{"formula": "Ru(CH2CHCHCH2) adsorbate on Ru(0001)", "xc": "rev-vdW-DF2", "q_ads (Bader) [e]": -0.20, "work function change upon adsorption at one adsorbate per 1.02 nm² [eV]": -0.85, "highest harmonic vibrational frequency of the adsorbate [1/cm]": 3114}
{"formula": "MoO2(CH3C(O)CHC(CH2)O)(acac) adsorbed on Mo(111)", "case": "acac: acetylacetonate", "xc": "rev-vdW-DF2", "q_ads (Bader) [e]": -4.14, "work function change upon adsorption at one adsorbate per 1.55 nm² [eV]": -0.35, "highest harmonic vibrational frequency of the adsorbate [1/cm]": 3091}
{"formula": "ZrCp(NMe2)3 adsorbed on α-cristobalite SiO2(101) with 4.9 Si-CH3 per nm²", "case": "molecularly adsorbed at 0.61 per nm²", "xc": "r2SCAN+rVV10", "adsorbate net charge from Bader analysis [e]": 0.02, "shift in the local vacuum level above the surface upon adsorption [eV]": -0.02}
{"formula": "Ir(acac)3 adsorbed on Ir(111) precovered with 3.7 NH per nm²", "case": "1.61 nm² cell, acac: acetylacetonate", "xc": "rev-vdW-DF2", "remark": "the search may have missed a lower arrangement of the layer", "q_ads (Bader) [e]": -0.07, "change in work function due to adsorption [eV]": -0.21, "highest harmonic vibrational frequency of the adsorbate [1/cm]": 3102}